First-principles data

When HgCdS2HCl (P21/m) is calculated with HSE06+D3, the calculated band gap is 2.23 eV.